First-principles data

formula & space group & theory & result \\
\hline
Mo$_{9}$Se$_{11}$(10$\bar{1}$0) surface & P6$_{3}$/m & r2SCAN & surface energy 0.3 J/m² \\
Sc$_{3}$HfO & P4/mmm & r²SCAN+rVV10 & formation energy -1.2 eV per atom \\